Q: What does HSE06 give for TaZrBa2O6 [P4/mmm]?
A: The density of states N(E) averaged over approximately EF ± 0.2 eV is 0.198 states/eV per atom.

Task: estimate the WC+SOC result for SnHg4Se5 [I4/mmm].
Answer: density of states N(E) averaged over approximately EF ± 0.2 eV 0.339 states/eV per atom

Q: What does GFN1-xTB (tight binding) give for SnSi5C2 [Amm2] (remark: doubtful: it relaxed to a cell whose proportions differ from the given one's by over 8%)?
A: The density of states N(E) averaged over approximately EF ± 0.2 eV is 0.326 states/eV per atom, the isotropic shear modulus μ (Hill approximation) is 62.58 GPa, the VRH-averaged elastic modulus E is 162.2 GPa, the ν (Hill average) is 0.296, the HV (empirical estimate) is 9.449 GPa and the longitudinal sound speed in the polycrystalline material is 7.650 km/s.

Q: What does LDA give for Cu2Au3V [P4/mmm] (remark: not the ground state; doubtful)?
A: The density of states N(E) averaged over approximately EF ± 0.2 eV is 0.643 states/eV per atom.